First-principles data

Nb2V3Al (R-3m) by vdW-DF2 => mean density of states in a window of roughly ±0.4 eV centred on E$_F$ 1.196 states/eV per atom
AuCuIn$_2$Sn$_4$ (P3m1), neutral In-on-Sn antisite (next to 3 Cu), supercell of 32 atoms by r²SCAN => mean density of states in a window of roughly ±0.4 eV centred on E$_F$ 0.440 states/eV per atom